Computed values

According to r2SCAN+rVV10, a random alloy of Cd0.886Mg0.114Se (P63mc) has a mean nearest neighbour distances (Cd–Se) of 2.64 Å and a mean nearest neighbour distances (Mg–Se) of 2.57 Å.
According to r2SCAN, a random alloy of Y0.75In1.25O3 (Ia-3) has a mean nearest neighbour distances (Y–O) of 2.27 Å and a mean nearest neighbour distances (In–O) of 2.20 Å.